## intermetallic ZrTa3Ga2 (No. 42)
r2SCAN results
density of states within about 0.2 eV of the Fermi energy: 0.482 states/eV per atom

## ordered In1.5Ga1.5Se4 (No. 166), neutral missing Ga atom (VGa) (6-fold site), 28-atom host supercell
MS-B86bl results
density of states within about 0.4 eV of the Fermi energy: 0.107 states/eV per atom

## Ir5Rh4Co (P4/mmm)
PBEsol+SOC results
density of states within about 0.4 eV of the Fermi energy: 1.214 states/eV per atom
largest local magnetic moment (spin contribution): 1.233 Bohr magnetons
maximum on-site orbital magnetic moment (absolute value): 0.072 Bohr magnetons

## intermetallic Sr2Au3Ga6 (10-10) surface (No. 189), 20.3 Å slab
HSE06 results
remark: doubtful: it includes the strain energy of another functional's geometry
surface energy per unit area: 0.84 J m⁻²